Within LDA, trigonal As2GaIn (space group #156) (remark: doubtful) is found to have a modulus of rigidity (Hill average) of 32.72 GPa, a VRH Young's modulus of 83.91 GPa, an elastic modulus C11 of 108.4 GPa, an elastic modulus C12 of 46.86 GPa, an elastic modulus C13 of 32.72 GPa and an elastic modulus C33 of 138.0 GPa.

Within PET-OMat-S (machine-learned potential), orthorhombic ReRh2Si2Y (space group #65) is found to have a modulus of rigidity (Hill average) of 93.54 GPa, a VRH Young's modulus of 239.3 GPa, a Poisson's ratio ν_H in the Hill approximation of 0.279, a polycrystalline longitudinal elastic wave velocity v_l of 5.814 km/s, a transverse elastic wave velocity in the polycrystal of 3.218 km/s and a Θ_D (elastic) of 419.6 K.

tetragonal InN6Sc5 (space group #123) was studied in PET-MAD-S 1.6 (machine-learned potential), where its modulus of rigidity (Hill average) equals 149.1 GPa, its VRH Young's modulus equals 356.3 GPa, its elastic modulus C11 equals 408.9 GPa, its elastic modulus C12 equals 73.85 GPa, its elastic modulus C13 equals 106.1 GPa and its elastic modulus C33 equals 361.4 GPa.

Within rigid-ion Morse (force field), Ba3ZrSn2O9 (space group P4/mmm) is found to have a modulus of rigidity (Hill average) of 97.13 GPa, a VRH Young's modulus of 243.1 GPa, an elastic modulus C11 of 306.7 GPa, an elastic modulus C12 of 91.29 GPa, an elastic modulus C13 of 92.74 GPa and an elastic modulus C33 of 298.1 GPa.

cubic AgAlLi2 (space group #216) was studied in PET-OMAD-S (machine-learned potential), where its modulus of rigidity (Hill average) equals 26.63 GPa, its VRH Young's modulus equals 68.35 GPa, its elastic modulus C11 equals 67.36 GPa, its elastic modulus C12 equals 45.10 GPa, its elastic modulus C44 equals 47.12 GPa and its Poisson's ratio ν_H in the Hill approximation equals 0.283.

hexagonal-diamond germanium (space group #194) was studied in r2SCAN, where its modulus of rigidity (Hill average) equals 54.15 GPa, its VRH Young's modulus equals 130.4 GPa, its elastic modulus C11 equals 153.3 GPa, its elastic modulus C12 equals 39.58 GPa, its elastic modulus C13 equals 24.95 GPa and its elastic modulus C33 equals 174.4 GPa. Experiment gives Ge (Fd-3m) a shear modulus of 54.8 GPa and a Young's modulus of 131.9 GPa (298 K).

Within r2SCAN, monoclinic GeSi7 (space group #6) is found to have a modulus of rigidity (Hill average) of 66.71 GPa, a VRH Young's modulus of 161.8 GPa, a Poisson's ratio ν_H in the Hill approximation of 0.213, a theoretical Vickers hardness (H_v, empirical model) of 10.07 GPa and a polycrystalline longitudinal elastic wave velocity v_l of 8.175 km/s.

Within PET-OMat-S (machine-learned potential), tetragonal O6Pb2ScV (space group #123) is found to have a modulus of rigidity (Hill average) of 51.88 GPa, a VRH Young's modulus of 138.8 GPa, an elastic modulus C11 of 251.2 GPa, an elastic modulus C12 of 85.51 GPa, an elastic modulus C13 of 87.39 GPa and an elastic modulus C33 of 260.8 GPa.